Simulation summary

Crystal	Space group	Method	Remark	Result
V2MgS6	C2/m	r2SCAN	-	calculated band gap 0.88 eV
RuVF6	R-3	HSE06	doubtful	calculated band gap 1.98 eV
YNaSSe	R3m	evGW0@PBEsol	-	calculated band gap 3.44 eV
ZrAg3NaSe4	P-43m	HSE06	-	lowest optical phonon at the zone centre (negative if imaginary) 37.58 cm⁻¹